{"formula": "μ-Nb6Co7", "sg": "R-3m", "xc": "MS2", "density of states within about 0.4 eV of the Fermi energy [states/eV per atom]": 0.997, "near-EF spin polarization [%]": -12.03, "highest spin moment of any atom [Bohr magnetons]": 1.462}
{"formula": "Cu3YBa2O8", "sg": "#123", "case": "-0.75% isotropic strain within the (100) plane", "xc": "AM05", "density of states within about 0.4 eV of the Fermi energy [states/eV per atom]": 0.559}
{"formula": "WNbCN", "sg": "#43", "xc": "r2SCAN+SOC", "density of states within about 0.4 eV of the Fermi energy [states/eV per atom]": 0.113}
{"formula": "Sr2ZrRuO6", "sg": "I4/m", "xc": "GGA-PBEsol", "density of states within about 0.4 eV of the Fermi energy [states/eV per atom]": 0.298, "near-EF spin polarization [%]": -57.86, "highest spin moment of any atom [Bohr magnetons]": 1.372}
{"formula": "NiIr11", "sg": "#187", "case": "under 2 GPa pressure", "xc": "r²SCAN", "density of states within about 0.4 eV of the Fermi energy [states/eV per atom]": 1.190}
{"formula": "Mn", "sg": "#213", "xc": "GGA-PBEsol", "density of states within about 0.4 eV of the Fermi energy [states/eV per atom]": 1.454}
{"formula": "FeSrO2", "sg": "#123", "case": "spins antiparallel between neighbouring (100) planes", "xc": "DFT-LDA", "remark": "doubtful", "density of states within about 0.4 eV of the Fermi energy [states/eV per atom]": 0.674}
{"formula": "Co7Ge2Si2", "sg": "P3m1", "case": "+2% biaxial strain in the (10-10) plane", "xc": "DFT-LDA", "density of states within about 0.4 eV of the Fermi energy [states/eV per atom]": 1.095, "near-EF spin polarization [%]": -11.57, "highest spin moment of any atom [Bohr magnetons]": 0.476, "E(ε) − E(0) [meV atom⁻¹]": 8.340, "avg. in-plane stress (+ = tension) [GPa]": 5.941}
{"formula": "ScNbB2", "sg": "Pmc21", "xc": "MS2", "density of states within about 0.4 eV of the Fermi energy [states/eV per atom]": 0.485}
{"formula": "WZrC", "sg": "#69", "xc": "GGA-PBEsol", "density of states within about 0.4 eV of the Fermi energy [states/eV per atom]": 0.518, "total energy with respect to the Ima2-ordered phase [meV atom⁻¹]": -17.97}
{"formula": "filled skutterudite Fe4LaP12", "case": "+2.25% isotropic strain within the (001) plane", "xc": "GGA-PBEsol", "remark": "doubtful", "density of states within about 0.4 eV of the Fermi energy [states/eV per atom]": 0.300}
{"formula": "Mo5TaN6", "sg": "#12", "case": "under 6 GPa pressure", "xc": "GGA-PBE", "density of states within about 0.4 eV of the Fermi energy [states/eV per atom]": 0.440}